formula, case, functional, remark, "passivation reaction energy (negative = exothermic) with O2 and H2 molecules as reservoirs, EF at mid-gap of In0.5Ga0.5As [eV]", "passivation reaction energy (negative if exothermic) from H2O, releasing 1/2 H2, Fermi level at mid-gap of In0.5Ga0.5As [eV]"
"As dangling bond backed by one each of As, Ga and In, with an OH group added, near the interface of Al2O3 on As-terminated In0.5Ga0.5As(001)", "depth 1.3 Å in In0.5Ga0.5As from interface 2, between its lower As-terminated (001) face and Al2O3", r²SCAN, "one site in one model; the site was built around H, so may be tight; a lower structure may be missing; the passivant doesn't stay bonded at the defect; the defect moves or rebonds away from this site; its depth differs with its charge; not checked against measurements", -2.98, -0.50